Relaxed structures from a DFT study of the aqueous cleavage of the Si-Ge bond of SiH2(GeH3)-GeH3 (a cluster model of SiGe) by HF with H3O⁺; 3 further explicit waters, its parts already together

They can include metastable forms and fragments. Learned potentials proposed many of the starting structures.

An intermediate (1 F, 2 Ge, 18 H, 4 O and 1 Si atoms, charge +1, singlet), relaxed in B3LYP-D4 in a continuum of water:
26
pbc="F F F"
Ge 3.031 -2.098 -0.442
Si 0.561 -1.851 -0.836
Ge 0.815 0.282 -1.891
F -1.347 -1.752 -1.071
O -2.557 -0.187 0.48
O -2.031 2.197 -0.211
O -0.929 0.142 2.399
O 0.033 2.318 1.359
H 3.439 -3.443 0.251
H 3.691 -1.029 0.494
H 3.969 -2.07 -1.695
H 0.282 -1.932 0.625
H 0.497 -3.081 -1.667
H -0.485 0.977 -2.372
H 1.533 1.277 -0.945
H 1.73 0.157 -3.135
H -1.735 2.207 -1.142
H -3.471 -0.463 0.653
H -2.336 1.229 0.008
H -2.138 -0.85 -0.165
H -1.207 2.36 0.368
H 0.857 2.193 0.854
H -0.279 -0.587 2.404
H -0.454 0.983 2.079
H 0.171 3.094 1.927
H -1.64 -0.074 1.672

An intermediate (1 F, 2 Ge, 18 H, 4 O and 1 Si atoms, charge +1, singlet), relaxed in B3LYP-D4 in a continuum of water:
26
pbc="F F F"
Ge -3.739 0.075 -0.8
Si -1.354 0.032 -0.687
Ge -1.055 0.074 2.747
F -0.851 0.02 -2.3
O 1.999 -0.047 1.557
O 2.153 -1.803 -0.287
O 1.907 -0.07 -2.203
O 2.281 1.664 -0.313
H -4.324 -1.168 -0.102
H -4.285 1.333 -0.098
H -4.226 0.084 -2.267
H -0.737 -1.223 -0.213
H -0.687 1.263 -0.216
H -1.949 -1.039 3.459
H -1.94 0.045 1.379
H -1.855 1.318 3.346
H 2.496 -0.097 -2.975
H 1.094 -0.011 2.028
H 2.678 -0.067 2.253
H 2.085 -1.169 0.53
H 1.384 -2.403 -0.265
H 2.064 -1.213 -1.115
H 0.986 -0.041 -2.539
H 2.148 1.07 -1.133
H 1.561 2.323 -0.301
H 2.166 1.049 0.513
